gaseous TiCl4(py)⁻, doublet, anion of: tetrachloro(pyridine)titanium by ωB97X-D3(BJ) → highest Hirshfeld spin population on one Cl atom 0.03, Hirshfeld spin population on the pyridine ligand 0.02
near-interface O interstitial in the o-HfO2(100)/a-SiO2 stack, a-SiO2, 0.5 Å from interface 1, neighbours 1 Hf + 1 O at q = +1, 1 Hf + 1 Si at q = -2 by DFT-HSE06 (remark: one site in one model; a metastable level; this method missed its lab check; includes rebonding) → mass-weighted displacement ΔQ between the charge states (0/-1) 9.1 amu^½ Å
complex of Al(CH3)3 with atomic oxygen that precedes the gas-phase abstraction yielding Al(CH2)(CH3)2 and OH, triplet multiplicity by ωB97X-D3(BJ) → entropy at 298 K and 1 bar relative to the separated reactants -99.6 J/(mol K), Al-O distance (additional bond between the two reactants) 1.76 Å, Al-O Mayer bond order (additional bond between the two reactants) 1.08, total Hirshfeld charge on the first reactant's atoms 0.30 e, net spin population on the first reactant's atoms 1.04
a-Ta2O5 (4.7 OH/nm²), C atom (in C2H5Al; bonded to 3 H and C) of the adsorbed product of the step O-H* + O-AlEt2* → (O)2AlEt* + C2H6 (earlier: AlEt3 monomer binds at O-H and loses Et as C2H6), coverage 0.79 × 10¹⁴ cm⁻² by r²SCAN+rVV10 (remark: one small patch, and a learned potential made the glass; the surface is metastable, as it has a lower form; the product may have lower forms) → bond length C-H 1.09 Å, bond length C-C 1.54 Å, height above the adsorbate-free surface's top heavy atom 0.0 Å